First-principles data

Compound & Space group & Case & Method & Remark & Result \\
\hline
Co3GaGe2 & P6/mmm & - & DFT (LDA) & - & D(E) averaged from about 0.4 eV below to about 0.4 eV above EF 0.984 states/eV per atom; spin polarisation in the vicinity of the Fermi level -18.85 %; largest local magnetic moment (spin contribution) 0.179 μB \\
orthorhombic palladium platinum silicide PdPtSi4 & Fdd2, No. 43 & - & DFT (r2SCAN) & - & ΔHf -0.30 eV per atom \\
orthorhombic CuBSSe & I212121, No. 24 & - & DFT (PBEsol) & - & one-third of the trace of the high-frequency dielectric tensor 9.392; directionally averaged long-wavelength refractive index 3.065 \\
monoclinic Si3Ge2Sn & Cm, No. 8 & (010) slab, slab thickness 4.0 Å, H-passivated & PET-OMat-S (machine-learned potential) & - & surface energy γ relative to the bulk crystal and gas-phase H2 0.154 J/m2 \\
orthorhombic copper indium hafnium selenide CuInHfSe4 & Imma, No. 74 & Zn_Cu center, 1-in-4 replacement & WC & doubtful: it includes the strain energy of another functional's geometry & substitution energy -0.57 eV \\
tetragonal Ti-Rh-Zn-Al compound TiRh4Zn2Al & P4/mmm, No. 123 & Al_Rh^× center, 32-atom host supercell, chemical potentials taken from the elemental phases & DFT (PBEsol) & - & energy of formation 1.50 eV \\
MnFe3Ni2 & C2/m & - & MEAM (force field) & without LO-TO splitting & maximum zone-center phonon frequency (no LO-TO splitting) 274 cm^-1 \\
hexagonal Ti-Al compound TiAl2 & P63/mmc, No. 194 & - & MVS & - & D(E) averaged from about 0.4 eV below to about 0.4 eV above EF 0.424 states/eV per atom \\
monoclinic Ta2Nb6AsP7 & Pm, No. 6 & Nb_i^× center, 32-atom host supercell, chemical potentials taken from the elemental phases & hybrid DFT (HSE06) & doubtful: it includes the strain energy of another functional's geometry & energy of formation 5.79 eV \\
rhombohedral Na2Sc2TiSn3O12 & R3, No. 146 & - & DFT (PBEsol) & - & excess enthalpy over a mechanical mixture of R3 NaScTi2O6 and R3 NaScSn2O6 3.603 meV atom⁻¹ \\
orthorhombic V-Pt compound V3Pt5 & Amm2, No. 38 & - & DFT (PBEsol) & - & volume 14.1 Å³/atom \\
Al2TeSe4 & I4/m & Cl substituting for Se, 1 in 16 & M08-HX & - & theoretical maximum bandgap in the neighbourhood of the Fermi energy 3.765 eV; theoretical HOMO-LUMO gap 3.765 eV; M_tot per cell 1 μB; largest local magnetic moment (spin contribution) 0.605 μB \\